We ran PBE0-D3(BJ)//ωB97X-D3(BJ) on the capture of a free electron by vapor-phase NbCl5(CO) with dissociation to NbCl5⁻ + CO (remark: not checked against measurements) and found that its 0 K thermochemical threshold energy is -2.77 eV.

We ran ωB97M-V//ωB97X-D3(BJ) on the gas-phase ion-pair formation e⁻ + BH2(tBu) → BH(tBu)⁺ (rearranged) + H⁻ + e⁻ (remark: not checked against measurements) and found that its 0 K thermochemical threshold energy is 9.41 eV.

When the gas-phase dissociative ionization e⁻ + Rh(iPr-amd)(CO)2 → Rh(iPr-amd)(CO) + CO⁺ + 2 e⁻ (iPr-amd: N,N'-diisopropylacetamidinato) is calculated with PBE0-D3(BJ)//ωB97X-D3(BJ) (remark: not checked against measurements), the 0 K thermochemical threshold energy is 16.31 eV.

When the gas-phase dissociative electron attachment e⁻ + InH3(SMe2) → InH2(SMe2)⁻ + H is calculated with ωB97M-V//ωB97X-D3(BJ) (remark: not checked against measurements), the 0 K thermochemical threshold energy is 2.05 eV.

We ran ωB97M-V//ωB97X-D3(BJ) on the HfCl(NH2)⁺ + Cl + 2e⁻ channel in electron ionization of gaseous HfCl2(NH2) (remark: not checked against measurements) and found that its 0 K thermochemical threshold energy is 12.13 eV.

We ran CCSD(T)//ωB97X-D3(BJ) on the gas-phase electron-impact dissociative ionization Cu(NH3) + e⁻ → NH3⁺ + Cu + 2e⁻ (remark: not checked against measurements) and found that its 0 K thermochemical threshold energy is 10.72 eV.

When dissociative electron ionization of gaseous Co(allyl) to Co⁺, an allyl radical and 2 electrons is calculated with PBE0-D3(BJ)//ωB97X-D3(BJ) (remark: not checked against measurements), the 0 K thermochemical threshold energy is 9.35 eV.

When the AsCl(NCO)⁺ + Cl + 2e⁻ channel in electron ionization of gaseous AsCl2(NCO) is calculated with CCSD(T)//ωB97X-D3(BJ) (remark: not checked against measurements), the 0 K thermochemical threshold energy is 11.48 eV.